First-principles data

1. hexagonal Ca₃As₂P (P-62m, hexagonal): r²SCAN+rVV10 rms vibrational amplitude of calcium along a single axis at T = 298 K 0.092 Å, rms vibrational amplitude of arsenic along a single axis at T = 298 K 0.091 Å, rms vibrational amplitude of phosphorus along a single axis at T = 298 K 0.090 Å